LDA predicts that Br6GaY [#225] has an energy of formation of -1.40 eV/atom.
LDA (VWN) gives GaPW [#5] a density of states within about 0.2 eV of the Fermi level of 0.291 states/eV per atom.
PET-OMAD-S (machine-learned potential) gives AlAs4Ga6N3 [#44] an energy of formation of -0.20 eV/atom.
PBEsol gives rock-salt FRb (under uniaxial strain of +2% in the [110] direction) an energy relative to the unstrained cell of 0.869 meV/atom and a uniaxial stress, positive in tension of 0.625 GPa.